{"formula": "TaNb3V", "sg": "C2/m, no. 12", "xc": "DFT-r2SCAN", "size of the V NMR quadrupolar coupling CQ [MHz]": 0.751, "highest V NQR frequency [MHz]": 0.161}
{"formula": "Sc2MgPd", "sg": "P4/mmm, no. 123", "xc": "DFT-r2SCAN", "size of the Mg NMR quadrupolar coupling CQ [MHz]": 2.53, "highest Mg NQR frequency [MHz]": 0.760, "principal component of the electric field gradient at the palladium site [×10²¹ V/m²]": -3.39, "asymmetry parameter of the electric field gradient at Pd": 0.00, "size of the Pd NMR quadrupolar coupling CQ [MHz]": 54.1, "highest Pd NQR frequency [MHz]": 16.2}
{"formula": "BiZnCoO5", "sg": "P21/c, no. 14", "xc": "r²SCAN+U", "size of the Zn NMR quadrupolar coupling CQ [MHz]": 18.4, "highest Zn NQR frequency [MHz]": 5.47, "principal component of the electric field gradient at the cobalt site [×10²¹ V/m²]": 15.4, "asymmetry parameter of the electric field gradient at Co": 0.24, "size of the Co NMR quadrupolar coupling CQ [MHz]": 156, "highest Co NQR frequency [MHz]": 33.3}
{"formula": "Nb3Mo2Pd", "sg": "P4/mmm, no. 123", "xc": "DFT-r2SCAN", "size of the Pd NMR quadrupolar coupling CQ [MHz]": 84.2, "highest Pd NQR frequency [MHz]": 25.3}
{"formula": "SrCu2Al9", "sg": "I41/amd, no. 141", "xc": "DFT-r2SCAN", "size of the Cu NMR quadrupolar coupling CQ [MHz]": 2.09, "highest Cu NQR frequency [MHz]": 1.12}
{"formula": "Ca3PtGa3Sn2", "sg": "P-62m, no. 189", "xc": "DFT-r2SCAN", "size of the Ga NMR quadrupolar coupling CQ [MHz]": 25.2, "highest Ga NQR frequency [MHz]": 12.7, "principal component of the electric field gradient at the tin site [×10²¹ V/m²]": -27.8, "asymmetry parameter of the electric field gradient at Sn": 0.00}
{"formula": "SrY5In3", "sg": "P63/mcm", "xc": "DFT-r2SCAN", "size of the In NMR quadrupolar coupling CQ [MHz]": 76.1, "highest In NQR frequency [MHz]": 12.6}
{"formula": "CsKAu2Te2", "sg": "P-3m1", "xc": "r²SCAN+rVV10", "size of the K NMR quadrupolar coupling CQ [MHz]": 0.423, "highest K NQR frequency [MHz]": 0.211, "principal component of the electric field gradient at the tellurium site [×10²¹ V/m²]": -41.1, "asymmetry parameter of the electric field gradient at Te": 0.00}
{"formula": "BiSc6Se3S2", "sg": "C2/m, no. 12", "xc": "DFT-r2SCAN", "size of the S NMR quadrupolar coupling CQ [MHz]": 1.43, "highest S NQR frequency [MHz]": 0.779}
{"formula": "VNiPt4", "sg": "Cmmm, no. 65", "xc": "DFT-r2SCAN", "size of the Ni NMR quadrupolar coupling CQ [MHz]": 8.84, "highest Ni NQR frequency [MHz]": 4.44}
{"formula": "KMgMoF6", "sg": "Imma", "xc": "r²SCAN+U", "size of the Mg NMR quadrupolar coupling CQ [MHz]": 9.47, "highest Mg NQR frequency [MHz]": 2.83, "principal component of the electric field gradient at the molybdenum site [×10²¹ V/m²]": -4.76, "asymmetry parameter of the electric field gradient at Mo": 0.73, "size of the Mo NMR quadrupolar coupling CQ [MHz]": 2.53, "highest Mo NQR frequency [MHz]": 0.701}
{"formula": "Sc8GeAs3Te4", "sg": "R-3m, no. 166", "xc": "DFT-r2SCAN", "size of the As NMR quadrupolar coupling CQ [MHz]": 2.16, "highest As NQR frequency [MHz]": 1.10}
{"formula": "Sc2TiNi9", "sg": "P4/mmm", "xc": "DFT-r2SCAN", "size of the Ti NMR quadrupolar coupling CQ [MHz]": 1.89, "highest Ti NQR frequency [MHz]": 0.406}
{"formula": "CaLa2Ru", "sg": "R3m, no. 160", "xc": "DFT-r2SCAN", "size of the Ru NMR quadrupolar coupling CQ [MHz]": 27.4, "highest Ru NQR frequency [MHz]": 8.22}
{"formula": "Ba2InGa2", "sg": "C2/c, no. 15", "xc": "DFT-r2SCAN", "size of the In NMR quadrupolar coupling CQ [MHz]": 157, "highest In NQR frequency [MHz]": 25.9, "principal component of the electric field gradient at the gallium site [×10²¹ V/m²]": -3.44, "asymmetry parameter of the electric field gradient at Ga": 0.33, "size of the Ga NMR quadrupolar coupling CQ [MHz]": 14.2, "highest Ga NQR frequency [MHz]": 7.24}
{"formula": "BiCrSe2", "sg": "P21/m, no. 11", "xc": "r²SCAN+rVV10", "size of the Cr NMR quadrupolar coupling CQ [MHz]": 2.51, "highest Cr NQR frequency [MHz]": 1.30}
{"formula": "CaCu2In3", "sg": "Cmcm, no. 63", "xc": "DFT-r2SCAN", "size of the Cu NMR quadrupolar coupling CQ [MHz]": 8.20, "highest Cu NQR frequency [MHz]": 4.23}
{"formula": "CsSrVS4", "sg": "P21/m, no. 11", "xc": "r²SCAN+rVV10", "size of the Sr NMR quadrupolar coupling CQ [MHz]": 31.4, "highest Sr NQR frequency [MHz]": 4.98, "principal component of the electric field gradient at the vanadium site [×10²¹ V/m²]": -1.55, "asymmetry parameter of the electric field gradient at V": 0.02, "size of the V NMR quadrupolar coupling CQ [MHz]": 1.95, "highest V NQR frequency [MHz]": 0.417}
{"formula": "HfNi2Pt", "sg": "P4/mmm, no. 123", "xc": "DFT-r2SCAN", "size of the Ni NMR quadrupolar coupling CQ [MHz]": 10.8, "highest Ni NQR frequency [MHz]": 6.18}
{"formula": "La2Ni4Sn3Sb", "sg": "P-4m2", "xc": "DFT-r2SCAN", "size of the Sb NMR quadrupolar coupling CQ [MHz]": 230, "highest Sb NQR frequency [MHz]": 68.9}
{"formula": "KTi2V3O12", "sg": "R-3c", "xc": "DFT-r2SCAN", "size of the Ti NMR quadrupolar coupling CQ [MHz]": 2.98, "highest Ti NQR frequency [MHz]": 0.638, "principal component of the electric field gradient at the vanadium site [×10²¹ V/m²]": -0.25, "asymmetry parameter of the electric field gradient at V": 0.62, "size of the V NMR quadrupolar coupling CQ [MHz]": 0.320, "highest V NQR frequency [MHz]": 0.066}
{"formula": "Sc2ZnAl5", "sg": "Pbam, no. 55", "xc": "DFT-r2SCAN", "size of the Zn NMR quadrupolar coupling CQ [MHz]": 8.07, "highest Zn NQR frequency [MHz]": 2.42}
{"formula": "SrMg8Pd4", "sg": "I4/mmm, no. 139", "xc": "DFT-r2SCAN", "size of the Pd NMR quadrupolar coupling CQ [MHz]": 158, "highest Pd NQR frequency [MHz]": 47.3}
{"formula": "CaPtV2O8", "sg": "P-3m1, no. 164", "xc": "DFT-r2SCAN", "size of the V NMR quadrupolar coupling CQ [MHz]": 0.821, "highest V NQR frequency [MHz]": 0.176}